DFT results

When the rhombohedral InAl3BAs5(11-20) surface (No. 160) (film 5.9 angstroms in thickness) is calculated with r2SCAN+D3(BJ)-ATM, the calculated energy gap is 0.29 eV.